compound & symmetry & method & crystal density [g/cm^3] & average nearest-neighbor distance ⟨d$_{NN}$⟩ [Å] & lattice parameter a [Å] & unit cell dimension c [Å] & average bond length from Mg to its 6 closest atoms [Å] & average bond length from Cd to its 6 closest atoms [Å] \\
\hline
Zn$_2$Cd$_3$MgO$_6$ & P3m1, trigonal & DFT-PBEsol & 7.229 & 2.210 & 3.151 & 15.71 & 2.152 & 2.330 \\